DFT results

According to HSE06 on r2SCAN+rVV10 geometries, a substrate-free Hf0.5Zr0.5O2 film 6 cation layers thick, cut parallel to the (001) plane of the tetragonal P42/nmc crystal (indexed on a 3.6 × 3.6 × 5.2 Å cell, Hf and Zr in alternate planes, with 1 × (O replaced by 2 F) on each face per 26 Å² cell) (remark: not checked against measurements; the film left that phase as it relaxed, and what it became depends on the search) has a surface excess energy per unit area, averaged over the top and bottom surfaces and referenced to the crystal and free HF and H2O at 0 K of -0.442 J m-2, an E_rel w.r.t. bulk monoclinic P21/c, HF(g) and H2O(g) at 0 K of 6.3 meV per cation, a ΔE per O → 2 F exchange vs. the bare slab (HF in, H2O out, negative if favorable) of -2.785 eV and an unsigned vacuum potential jump ΔV_vac between opposite faces of 0.00 eV. At the r2SCAN+rVV10//rev-vdW-DF2 level, the reaction Ru(cyclo[C(CH2CH2)CHCHCHCH])(dmpd)* → Ru(dmpd)* + cyclo[C(CH2CH2)CHCHCHCH]* on Ru(10-11) (dmpd: 2,4-dimethylpentadienyl) (remark: the same calculation in rev-vdW-DF2 missed its lab check) shows an activation energy from the adsorbed reactant of 0.27 eV.